DFT (r2SCAN) predicts that Hf2Zr2NbN5 (space group I4mm, no. 107) has a volume of 12 Å³ per atom.
DFT (PBEsol) predicts that BeCd3S4 (space group I-42m, no. 121) has a volume of 21 Å³ per atom.
DFT (r2SCAN) gives BaNaSeF (space group P4/nmm, no. 129) a volume of 24 Å³ per atom.
SevenNet-0 (machine-learned potential) gives Sc4InSnC2 (space group P-6m2) a volume of 19 Å³ per atom.